Co₈Mo₂NiTa in Pmm2, no. 25
functional: GGA-PBEsol
mean density of states in a window of roughly ±0.4 eV centred on EF: 0.943 states/eV per atom
largest local spin magnetic moment μ_spin: 0.001 Bohr magnetons

AgMg in Cmcm, no. 63
functional: r²SCAN
calculated band gap: 0.00 eV
lab value: AgMg (Pm-3m): band gap = 0 eV (metallic, no gap)